Formula, System, Functional, Remark, In 1s BE shift (initial state only) vs. mean In BE of the defect-free film [eV], "ΔEB(In 1s, initial state) with respect to the same site in the defect-free cell [eV]"
amorphous InGaZnO4 (a-InGaZnO4), "In atom (bonded to 6 O; 3.78 Å from the defect) at interstitial H (charge -1; as a hydroxyl; nearest metals Ga at 2.4 Å, Ga at 2.5 Å, Zn at 2.8 Å, Ga at 2.9 Å and Ga at 3.1 Å)", r2SCAN meta-GGA, "not checked against measurements; a learned potential made the glass; metals trap two of the electrons, and in HSE06 such forms are almost never as stable as charge +1; without the cell's charged background, about 0.2 eV higher per unit of positive charge; with the core hole its sign may differ", 0.12, 0.07